Computed values

Within SevenNet-0 (machine-learned potential), Sr2ZnNSb [#11] is found to have a G_H of 16.65 GPa, a Hill-averaged Young's modulus of 43.60 GPa, a Poisson's ratio (Hill) of 0.309, a longitudinal acoustic velocity (polycrystalline average) of 3.505 km s⁻¹, a transverse elastic wave velocity in the polycrystal of 1.843 km s⁻¹ and a Debye temperature from elastic constants of 208.5 K. Li3MgRu4Zn4 [#8] was studied in PET-OMat-S (machine-learned potential), where its G_H equals 40.80 GPa, its Hill-averaged Young's modulus equals 109.2 GPa, its Poisson's ratio (Hill) equals 0.338, its longitudinal acoustic velocity (polycrystalline average) equals 4.844 km s⁻¹, its transverse elastic wave velocity in the polycrystal equals 2.396 km s⁻¹ and its Debye temperature from elastic constants equals 333.5 K.